| Compound | Space group | Case | Theory | Remark | Result |
|---|---|---|---|---|---|
| fcc Ir | Fm$\bar{3}$m | substitutional titanium | DFT-PBEsol | this method missed its lab check | triply degenerate eigenvalue of the elastic dipole tensor (> 0 for dilatation of the crystal) 0.6 eV |
| HfZrO4 | P-1 | C on O's site, an ordered alloy, on the 2i site with 1 Hf + 2 Zr + 1 O neighbours at a mean 2.20 Å | DD-RSH-CAM | - | zero-phonon line (ZPL) for electron capture at q = +4 3.26 eV; Franck–Condon shift for electron capture at charge +4 1.26 eV; average phonon energy for electron capture in charge state +4 98 meV; lower bound on the electron–phonon coupling strength (Huang–Rhys S) for electron capture at defect charge +4 12.8; classical nonradiative multiphonon (NMP) barrier for electron capture in charge state +4 0.80 eV; photoluminescence peak energy for radiative recombination of a conduction-band electron with the defect in charge state +4 2.00 eV |
| monoclinic InGaZnO$_4$ | P2/m | gallium-site rhenium, Ga and Zn ordered in rows, charge +4, atom: Zn with 4 O at 1.90 to 2.13 Å, 3.4 Å from the defect | DFT-r2SCAN | - | QTAIM atomic charge of Zn in the ground state 1.32 e; Bader charge difference Δq of Zn (defective minus pristine crystal) -0.01 e |
| bare α-Al2O3(0001) | - | ordered monolayer of the phosphonic acid C12H11O3P (R-PO(OH)2 → RPO3H* + H*, R = biphenyl-4-yl, H* on a surface anion), 5.11 molecules per nm², 2 per cell | BEEF-vdW on rev-vdW-DF2 geometries | this kind of calculation missed its lab check; such changes were mostly too negative; protons moved, so the layer isn't quite the equation's product; includes a rearrangement of the surface | change in work function after coating, taken as the vacuum-level step with band bending neglected -0.13 eV |
| Cu2O(100) with 5.6 bridging OH per nm² (a model of copper's native oxide) | - | reaction C3H9OSi* + H* → C3H10OSi at a full inhibitor layer of (dimethylamino)trimethylsilane (bound by SiMe3(NMe2) + H* → SiC3H9* + C2H7N; 2.8 per nm²), 1.43 nm² cell | transition-state theory on optB88-vdW//r2SCAN+rVV10 | r2SCAN+rVV10 missed its lab check on layers' densities and losses; a lower path may exist; an unconfirmed saddle; with estimated vibrations | Arrhenius activation energy of the forward reaction at 250 °C 1.96 eV; decadic logarithm of the rate constant for the forward step in s⁻¹ at 250 °C -5.5; log10 of the reverse rate constant in s⁻¹ at 250 °C 11.9 |
| rutile-structured TiO$_2$ with Ti-site Hf substitution (1 in 8 f.u.) | - | (110) thin film strained to match MoO$_2$ in plane, Cm phase, a ≤ b in the ideal rutile setting, single-domain state at 0 K, clamped (constant strain) | DFT-PBEsol | the same calculation in r2SCAN+rVV10 missed its lab check; for one orientation of the dopants; the cell is polar, so this may be a frozen ferroelectric's response; undoped rutile TiO2 comes out much too soft | average static dielectric constant 68.2; static out-of-plane permittivity 90.4; ε$_a$(0) 61.3; static permittivity ε$_b$ 61.3; c-axis static κ 81.9 |
| isolated neutral Cl–Ru atom pair | - | different orbitals for different spins, lowest state found | scalar-relativistic r2SCAN | - | S² expectation value at an internuclear distance of 2 Å 3.76 |
| gaseous Cu(O2CH) | - | name: (formato)copper | CCSD(T)//ωB97X-D3(BJ) | not checked against measurements | ionization energy without geometry relaxation 9.61 eV; first adiabatic ionization energy 9.18 eV; EA_vert 0.91 eV; adiabatic electron affinity (rearranged anion) 1.16 eV; vertical detachment energy of the rearranged negative ion 1.62 eV |
| amorphous In-Zn-O with In:Zn = 1:3 | - | O atom (neighbours Zn at 1.88 Å (which has 3 O), Zn at 2.06 Å (4 O), Zn at 2.06 Å (4 O), In at 2.19 Å (6 O)), defect-free quenched configuration #4 | DFT-r2SCAN | not checked against measurements; a learned potential made the glass | initial-state O 1s core-level binding energy shift relative to the O average in the defect-free film 0.18 eV |
| Si(001)-(2×1):H surface (termination intact outside the sites involved) | - | band of the Si-H stretch of SiH bonded to Ge and two Si (one mode per cell) at the reacting site after the step Cl* + H* → HCl(g) (with one atom from each of two neighbouring top atoms that aren't dimerised (SiH-Cl and GeH-H); each site atom also has an outer H), 2.4 nm² per periodic cell | DFT-PBEsol | not checked against measurements; the product may have lower forms; rough, from few k-points | in-plane infrared intensity I$_x$ + I$_y$ per cell 18 km/mol |
| MeCHO adsorbed on β-Si3N4(0001) with 6.0 NH2 and 6.0 NH per nm² | - | coverage 0.67 per nm², reacted: C2H6NO (with NH2 from the surface, on Si) | RPBE-D3//r2SCAN+rVV10 | not checked against measurements; other products may be lower | energy change on reactive adsorption of the gas-phase molecule (negative if exothermic) -0.90 eV |
| a Ge vacancy near the interface of SiO2 on Si0.75Ge0.25(001) strained to Si | - | 2.1 Å into the Si0.75Ge0.25 from interface 1, at a site bonded to 1 Ge + 3 Si | DFT-HSE06 | one site in one model; a metastable level; the defect moves or rebonds away from this site; includes a wider rearrangement of the stack; a lower state of another sort isn't counted; this method missed its lab check; includes rebonding | vertical transition level relative to the valence band maximum of Si$_{0.75}$Ge$_{0.25}$, q = -1 → 0 -0.02 eV; lattice relaxation energy following the vertical -1 → 0 transition 0.83 eV; configuration-coordinate difference ΔQ between the 0 and -1 charge states 11.8 amu^½ Å |